Relaxed structures from a DFT study of OH adsorbed on Mo(321) precovered with 10.8 F per nm²

They can include metastable forms and reference structures, such as a clean host or a free molecule. Learned potentials proposed many of the starting structures, and made any amorphous part.

A slab (F12HMo66O), relaxed in rev-vdW-DF2 with the first 30 atoms held:
80
Lattice="9.9571 0 0 -1.9914 11.1768 0 0 0 22.5" pbc="T T F"
Mo 0 0 6
Mo 7.966 1.863 6
Mo 5.974 3.726 6
Mo 3.983 5.588 6
Mo 1.991 7.451 6
Mo 0 9.314 6
Mo 2.987 0.532 6.841
Mo 0.996 2.395 6.841
Mo 8.961 4.258 6.841
Mo 6.97 6.121 6.841
Mo 4.978 7.983 6.841
Mo 2.987 9.846 6.841
Mo 5.974 1.065 7.683
Mo 3.983 2.927 7.683
Mo 1.991 4.79 7.683
Mo 0 6.653 7.683
Mo 7.966 8.516 7.683
Mo 5.974 10.379 7.683
Mo 8.961 1.597 8.525
Mo 6.97 3.46 8.525
Mo 4.978 5.322 8.525
Mo 2.987 7.185 8.525
Mo 0.996 9.048 8.525
Mo -0.996 10.911 8.525
Mo 3.983 0.266 9.366
Mo 1.991 2.129 9.366
Mo 0 3.992 9.366
Mo 7.966 5.854 9.366
Mo 5.974 7.717 9.366
Mo 3.983 9.58 9.366
Mo 6.991 0.809 10.203
Mo 5 2.676 10.204
Mo 3.007 4.535 10.203
Mo 1.016 6.397 10.217
Mo -0.977 8.266 10.209
Mo 6.994 10.129 10.213
Mo 0.043 1.302 11.082
Mo 8.022 3.172 11.1
Mo 6.026 5.031 11.094
Mo 4.028 6.891 11.087
Mo 2.034 8.756 11.092
Mo 0.037 10.629 11.106
Mo 4.99 0.009 11.839
Mo -0.963 5.609 11.84
Mo 6.991 7.458 11.85
Mo 4.993 9.33 11.845
Mo 2.992 1.874 11.861
Mo 1.033 3.719 11.885
Mo 7.928 0.401 12.735
Mo 5.952 2.249 12.724
Mo 3.98 4.15 12.731
Mo 1.985 5.992 12.745
Mo -0.023 7.855 12.741
Mo 7.944 9.713 12.749
Mo 8.969 3.036 13.514
Mo 4.99 6.773 13.535
Mo 3.006 8.617 13.514
Mo 1.023 10.466 13.524
Mo 6.988 4.888 13.554
Mo 1.088 1.146 13.652
Mo 4.044 1.562 14.336
Mo 1.948 3.402 14.369
Mo -0.01 5.258 14.373
Mo 7.954 7.101 14.373
Mo 5.968 8.97 14.37
Mo 3.977 10.838 14.372
O 5.055 4.926 14.508
F 8.961 1.195 14.558
F -0.938 10.46 14.642
F 7.056 3.103 14.678
F 3.066 6.851 14.669
F 1.077 8.687 14.654
H 4.773 4.569 15.382
F 1.29 1.8 15.636
F 3.589 3.058 15.733
F 5.207 0.841 15.893
F 1.226 4.63 15.888
F -0.799 6.406 15.904
F 7.161 8.25 15.904
F 5.166 10.118 15.9

A slab (F12HMo66O), relaxed in rev-vdW-DF2 with the first 30 atoms held:
80
Lattice="9.9571 0 0 -1.9914 11.1768 0 0 0 22.5" pbc="T T F"
Mo 0 0 6
Mo 7.966 1.863 6
Mo 5.974 3.726 6
Mo 3.983 5.588 6
Mo 1.991 7.451 6
Mo 0 9.314 6
Mo 2.987 0.532 6.841
Mo 0.996 2.395 6.841
Mo 8.961 4.258 6.841
Mo 6.97 6.121 6.841
Mo 4.978 7.983 6.841
Mo 2.987 9.846 6.841
Mo 5.974 1.065 7.683
Mo 3.983 2.927 7.683
Mo 1.991 4.79 7.683
Mo 0 6.653 7.683
Mo 7.966 8.516 7.683
Mo 5.974 10.379 7.683
Mo 8.961 1.597 8.525
Mo 6.97 3.46 8.525
Mo 4.978 5.322 8.525
Mo 2.987 7.185 8.525
Mo 0.996 9.048 8.525
Mo -0.996 10.911 8.525
Mo 3.983 0.266 9.366
Mo 1.991 2.129 9.366
Mo 0 3.992 9.366
Mo 7.966 5.854 9.366
Mo 5.974 7.717 9.366
Mo 3.983 9.58 9.366
Mo 6.992 0.817 10.212
Mo 4.998 2.672 10.204
Mo 3.01 4.536 10.198
Mo 1.016 6.401 10.217
Mo -0.974 8.259 10.205
Mo 6.988 10.129 10.213
Mo 0.036 1.314 11.105
Mo 8.008 3.165 11.086
Mo 6.027 5.031 11.094
Mo 4.036 6.896 11.096
Mo 2.039 8.758 11.089
Mo 0.039 10.616 11.093
Mo 4.993 0.01 11.847
Mo 2.998 1.874 11.839
Mo 7.005 7.472 11.846
Mo 5.007 9.326 11.838
Mo 0.997 3.738 11.865
Mo -0.967 5.577 11.879
Mo 7.944 0.401 12.749
Mo 5.934 2.259 12.73
Mo 3.955 4.126 12.73
Mo 1.987 5.992 12.719
Mo 7.947 9.721 12.741
Mo 0.004 7.856 12.759
Mo 1.013 1.16 13.526
Mo 6.979 4.903 13.518
Mo 5.005 6.752 13.526
Mo 2.998 8.625 13.546
Mo 1.009 10.488 13.526
Mo 9.046 3.01 13.659
Mo 2.051 3.423 14.345
Mo 3.976 1.527 14.37
Mo -0.041 5.269 14.362
Mo 7.951 7.118 14.369
Mo 5.957 8.972 14.366
Mo 3.971 10.821 14.368
F 6.944 3.056 14.547
O 1.068 8.655 14.548
F 5.05 4.967 14.65
F 3.102 6.836 14.647
F 9.009 1.15 14.652
F -0.913 10.564 14.674
H 0.86 8.417 15.474
F 9.17 3.694 15.633
F 1.526 4.838 15.73
F 5.17 0.797 15.898
F 3.216 2.698 15.897
F -0.674 6.605 15.866
F 7.166 8.272 15.897
F 5.168 10.111 15.905

A slab (F12HMo66O), relaxed in rev-vdW-DF2 with the first 30 atoms held:
80
Lattice="9.9571 0 0 -1.9914 11.1768 0 0 0 22.5" pbc="T T F"
Mo 0 0 6
Mo 7.966 1.863 6
Mo 5.974 3.726 6
Mo 3.983 5.588 6
Mo 1.991 7.451 6
Mo 0 9.314 6
Mo 2.987 0.532 6.841
Mo 0.996 2.395 6.841
Mo 8.961 4.258 6.841
Mo 6.97 6.121 6.841
Mo 4.978 7.983 6.841
Mo 2.987 9.846 6.841
Mo 5.974 1.065 7.683
Mo 3.983 2.927 7.683
Mo 1.991 4.79 7.683
Mo 0 6.653 7.683
Mo 7.966 8.516 7.683
Mo 5.974 10.379 7.683
Mo 8.961 1.597 8.525
Mo 6.97 3.46 8.525
Mo 4.978 5.322 8.525
Mo 2.987 7.185 8.525
Mo 0.996 9.048 8.525
Mo -0.996 10.911 8.525
Mo 3.983 0.266 9.366
Mo 1.991 2.129 9.366
Mo 0 3.992 9.366
Mo 7.966 5.854 9.366
Mo 5.974 7.717 9.366
Mo 3.983 9.58 9.366
Mo 6.994 0.806 10.216
Mo 5 2.677 10.206
Mo 3.01 4.543 10.214
Mo 1.012 6.398 10.196
Mo -0.977 8.264 10.207
Mo 6.992 10.125 10.215
Mo 0.047 1.306 11.089
Mo 8.007 3.168 11.093
Mo 6.015 5.046 11.111
Mo 4.025 6.893 11.077
Mo 2.041 8.755 11.092
Mo 0.05 10.617 11.094
Mo 5.003 0.023 11.844
Mo 3.006 1.871 11.842
Mo 1.01 3.736 11.839
Mo -0.976 5.599 11.84
Mo 6.981 7.467 11.863
Mo 5.008 9.305 11.887
Mo 7.955 0.398 12.748
Mo 5.951 2.267 12.741
Mo 3.965 4.113 12.74
Mo 1.962 5.989 12.744
Mo -0.021 7.853 12.73
Mo 7.952 9.732 12.73
Mo 1.022 1.168 13.521
Mo 8.989 3.023 13.521
Mo 6.997 4.878 13.529
Mo 2.996 8.636 13.516
Mo 1.021 10.483 13.528
Mo 5.047 6.74 13.677
Mo 8.016 7.145 14.342
Mo 3.977 1.52 14.371
Mo 1.992 3.38 14.355
Mo -0.01 5.242 14.361
Mo 5.932 8.984 14.385
Mo 3.98 10.853 14.379
O 3.016 6.766 14.475
F -0.898 10.564 14.633
F 9.054 1.251 14.656
F 7.066 3.097 14.658
F 5.046 4.866 14.657
F 1.064 8.704 14.665
H 2.951 6.604 15.44
F 5.197 7.374 15.672
F 7.497 8.542 15.744
F 5.167 0.82 15.908
F 3.179 2.674 15.898
F 1.291 4.635 15.87
F -0.752 6.421 15.887
F 5.206 10.221 15.896

A slab (F12HMo66O), relaxed in rev-vdW-DF2 with the first 30 atoms held:
80
Lattice="9.9571 0 0 -1.9914 11.1768 0 0 0 22.5" pbc="T T F"
Mo 0 0 6
Mo 7.966 1.863 6
Mo 5.974 3.726 6
Mo 3.983 5.588 6
Mo 1.991 7.451 6
Mo 0 9.314 6
Mo 2.987 0.532 6.841
Mo 0.996 2.395 6.841
Mo 8.961 4.258 6.841
Mo 6.97 6.121 6.841
Mo 4.978 7.983 6.841
Mo 2.987 9.846 6.841
Mo 5.974 1.065 7.683
Mo 3.983 2.927 7.683
Mo 1.991 4.79 7.683
Mo 0 6.653 7.683
Mo 7.966 8.516 7.683
Mo 5.974 10.379 7.683
Mo 8.961 1.597 8.525
Mo 6.97 3.46 8.525
Mo 4.978 5.322 8.525
Mo 2.987 7.185 8.525
Mo 0.996 9.048 8.525
Mo -0.996 10.911 8.525
Mo 3.983 0.266 9.366
Mo 1.991 2.129 9.366
Mo 0 3.992 9.366
Mo 7.966 5.854 9.366
Mo 5.974 7.717 9.366
Mo 3.983 9.58 9.366
Mo 6.988 0.824 10.217
Mo 5.001 2.679 10.21
Mo 3.012 4.539 10.206
Mo 1.025 6.395 10.212
Mo -0.979 8.267 10.204
Mo 6.991 10.129 10.215
Mo 0.046 1.31 11.095
Mo 7.995 3.175 11.102
Mo 6.013 5.039 11.082
Mo 4.034 6.897 11.095
Mo 2.044 8.758 11.083
Mo 0.047 10.623 11.093
Mo -0.972 5.607 11.839
Mo 5.003 9.336 11.846
Mo 5 0.019 11.854
Mo 3.015 1.876 11.866
Mo 1.007 3.73 11.858
Mo 6.985 7.46 11.857
Mo 3.961 4.14 12.733
Mo 1.965 5.997 12.749
Mo -0.017 7.86 12.713
Mo 7.93 9.722 12.74
Mo 7.943 0.425 12.764
Mo 5.983 2.276 12.779
Mo 1.025 1.152 13.534
Mo 8.993 3.02 13.504
Mo 5.027 6.748 13.532
Mo 3.019 8.6 13.536
Mo 0.984 10.467 13.503
Mo 7.057 4.914 13.581
Mo 3.966 1.573 14.34
Mo 0.027 5.284 14.336
Mo 2.021 3.386 14.373
Mo 7.984 7.169 14.365
Mo 5.96 8.991 14.375
Mo 3.9 10.741 14.375
F 9.021 1.222 14.642
F 5.091 4.957 14.635
F 1.091 8.694 14.638
F 3.1 6.828 14.666
F -0.921 10.54 14.655
F 5.856 2.389 14.945
O 7.964 3.854 15.17
H 7.382 3.231 15.662
F 4.749 0.31 15.906
F 3.189 2.69 15.917
F 1.222 4.555 15.872
F -0.724 6.505 15.852
F 7.209 8.326 15.89
F 5.163 10.128 15.908
